Computed values

Q: What does r2SCAN with semicore states give for an O atom (bonded to 1 In and 2 Ga at 1.84 to 2.42 Å) in InGaZnO4 (amorphous, low density, 4.75 g/cm³) (no defects, quench #1) (remark: such values missed their lab check; a learned potential made the glass)?
A: The nuclear quadrupole coupling constant C_Q of ¹⁷O is 4.90 MHz.